We ran HSE on Sn3Sr9O2 (P-3m1, trigonal) and found that its lattice constant a is 7.392 Å and its c-axis lattice parameter is 9.060 Å.
When a substitutional In impurity at the Sn site (next to 3 Si and 1 Sn) in ordered Sn0.1875Ge0.0625Si0.75 (Cm, monoclinic) (site fraction 1/9) is calculated with r²SCAN, the lattice constant a is 13.31 Å, the b-axis lattice constant is 3.948 Å, the c-axis lattice parameter is 13.98 Å, the avg. dopant–NN distance (4 neighbors) is 2.557 Å and the lattice volume change on a per-atom basis is -0.121 %.
When a substitutional Pb impurity at the Fe site in FeLa2LiO6 (R-3, rhombohedral) (site fraction 1/4) is calculated with r²SCAN (remark: not the ground state), the lattice constant a is 5.546 Å, the c-axis lattice parameter is 13.30 Å, the avg. dopant–NN distance (6 neighbors) is 2.110 Å and the lattice volume change on a per-atom basis is 5.313 %.
We ran HSE on BaCdP2O7 (barium cadmium pyrophosphate) (P-1, triclinic) and found that its lattice constant a is 5.686 Å, its b-axis lattice constant is 7.097 Å and its c-axis lattice parameter is 7.686 Å.
We ran r²SCAN on a substitutional Al impurity at the Ga site (next to 2 As and 2 Bi) in Ga4As3Bi (C2, monoclinic) (site fraction 1/24) and found that its lattice constant a is 8.273 Å, its b-axis lattice constant is 11.73 Å, its c-axis lattice parameter is 4.116 Å, its avg. dopant–NN distance (4 neighbors) is 2.543 Å and its lattice volume change on a per-atom basis is 0.045 %.
We ran HSE on Ga5ScN6 (P3m1, trigonal) and found that its lattice constant a is 3.231 Å and its c-axis lattice parameter is 15.75 Å.
We ran r²SCAN on a substitutional Hf impurity at the Ti site in TiSiC2 (Pmc21, orthorhombic) (site fraction 1/8) and found that its lattice constant a is 3.244 Å, its b-axis lattice constant is 5.902 Å, its c-axis lattice parameter is 4.850 Å, its avg. dopant–NN distance (5 neighbors) is 2.257 Å and its lattice volume change on a per-atom basis is 1.499 %.
When a (010)-oriented film of Mg2BN2Br (with a thickness of about 10 Å) is calculated with GGA-PBEsol, the lattice constant a is 6.456 Å, the b-axis lattice constant is 9.145 Å, the mean NN distance is 1.766 Å and the vertical height h between the lowest and highest atoms is 8.606 Å.